Simulation summary

With PBEsol, we obtain for the neutral Ga vacancy (V_Ga) in GaAlSb2 in Cm (referenced to the elemental phases, 32 atoms per supercell, biaxial ε_∥ = -1% in (11-20)) a defect formation enthalpy ΔH_f of 2.0 eV. Calculations on B replacing C (B_C) (next to 1 Si) in ZrSiC2 in R3m (at a (0001) biaxial strain of +3.6% (ordered structure's axes), site fraction 1/14) with PBEsol yield a substitutional energy of 2.2 eV. With vdW-DF-cx, we obtain for a sheet of SnBiSbTe4 in R3m (1 ML) (remark: doubtful) an ionization energy of 5.0 eV. Calculations on the (010) surface of BaScGeSi in Amm2 (t_film = 8.5 Å) with PBE yield a workfunction of 3.3 eV. Calculations on a sheet of WMo2S6 in Cm (number of layers: 2) with HSE06@PBE (remark: doubtful) yield an ionization energy of 5.5 eV. Calculations on a sheet of MoReS2Se2 in Cm (1 layer) with PBE+D3(BJ) yield a density of states within about 0.2 eV of the Fermi energy of 0.482 states/eV per atom. Calculations on the (100) surface of In2GaAl2Sb5 in Imm2 (9.1 Å film) with PBE yield an ionization energy of 4.7 eV. With r²SCAN, we obtain for a neutral W-on-Zr antisite (W_Zr) in C15 ZrW2 (24-atom host supercell) a density of states within about 0.4 eV of the Fermi energy of 0.433 states/eV per atom. With PET-OMAD-S (machine-learned potential), we obtain for the (110) surface of rock-salt cadmium selenide (t_film = 4.0 Å) a surface energy per unit area of 0.4 J m⁻². With PBEsol, we obtain for the (110) surface of chalcopyrite MgSnAs2 in I-42d (t_film = 10.8 Å) an EA of 4.4 eV. With PBE, we obtain for a (010) film of PtNiGeSi (thickness ≈ 12 Å, Ir substituted for the outermost Pt) a workfunction of 4.8 eV. Calculations on the (110) surface of zinc-blende ZnS in F-43m (t_film = 7.6 Å) with PBE yield a calculated minimum direct energy gap of 2.542 eV. Experimentally, bulk ZnS (zincblende, F-43m) has a band gap of 3.54 eV (300 K, direct). With LDA, we obtain for the (11-20) surface of wurtzite indium(III) arsenide in P6_3mc (t_film = 4.3 Å) a surface energy per unit area of 0.5 J m⁻². In experiments on InAs (F-43m), the surface energy is 0.43 J/m² (single crystal, (110) face, indentation). With r²SCAN+D3(BJ), we obtain for a sheet of ZrSnS4 in P2/m (1 ML) an enthalpy of formation of -1.1 eV/atom. With PBE+D3, we obtain for a sheet of aluminum monoselenide (AlSe) an ionization energy of 5.7 eV. Calculations on a sheet of SnSiS2Se2 in Pm (1 ML) with optB88-vdW (remark: doubtful) yield an EA of 5.8 eV.